Computed values

Formula & Space group & Case & Theory & Remark & Result \\
\hline
Pb3Zr5 & P63/mcm, #193 & point defect Sc(Zr) (8-fold site), site fraction 1/20 & r2SCAN meta-GGA & - & N(E) within ~0.4 eV of EF 0.656 states/eV per atom \\
LaCoIn5 & P4/mmm & Sr substituting for La, 1 in 4 & OFR2 & - & N(E) within ~0.4 eV of EF 0.465 states/eV per atom \\
Sc2Zr2SeS5 & Pm & - & SCAN & - & N(E) within ~0.4 eV of EF 0.260 states/eV per atom \\
WHf5 & Cmmm, #65 & - & r2SCAN meta-GGA & - & N(E) within ~0.4 eV of EF 1.007 states/eV per atom \\
Ca3Mg7Ag4 & C2/m & Pb substituting for Mg (site 4 of 4), 1 in 21 & GGA-PBEsol & - & N(E) within ~0.4 eV of EF 0.517 states/eV per atom \\
Pt3AgCu2Al2 & Pmmm & neutral Cu-on-Al antisite, 32-atom cell & r2SCAN meta-GGA & - & N(E) within ~0.4 eV of EF 0.234 states/eV per atom \\
Sn6Cu5Au & R-3, #148 & - & EV93 & - & N(E) within ~0.4 eV of EF 0.338 states/eV per atom \\
W2Mo4Si3 & C2, #5 & - & TPSS & - & N(E) within ~0.4 eV of EF 0.464 states/eV per atom \\
WTiP2 & P-3m1, #164 & point defect Mo(W), site fraction 1/9 & AM05 & - & N(E) within ~0.4 eV of EF 0.474 states/eV per atom \\
CuNiZr4 & I422, #97 & point defect Ta(Zr), site fraction 1/16 & SOGGA & - & N(E) within ~0.4 eV of EF 1.185 states/eV per atom \\
Al3AgLa3Ge2 & P31m, #157 & - & rMS-RPBEl & - & N(E) within ~0.4 eV of EF 0.440 states/eV per atom \\
NiCo3Ti2 & R-3m, #166 & - & WC & doubtful: the cells may be in different spin or electronic states, so their differences needn't come from the stated change & N(E) within ~0.4 eV of EF 1.404 states/eV per atom \\
VMo4Si10 & I4/mmm & As substituting for Si (site 1 of 5), 5% As & MS-PBEl & - & N(E) within ~0.4 eV of EF 0.171 states/eV per atom \\
PdBe12 & I4/mmm, #139 & point defect Cd(Pd), site fraction 1/4 & v2-sregTM & - & N(E) within ~0.4 eV of EF 0.206 states/eV per atom \\
GaIn3Mg4Ba2 & P-4m2, #115 & neutral point defect B(i), 30-atom supercell & r²SCAN+SOC & - & N(E) within ~0.4 eV of EF 0.524 states/eV per atom \\
Ga2PtRh2IrMn2 & P-4m2, #115 & - & r2SCAN meta-GGA & - & N(E) within ~0.4 eV of EF 0.221 states/eV per atom; spin polarization near EF 46.88 %; maximum site-projected spin moment 3.858 Bohr magnetons \\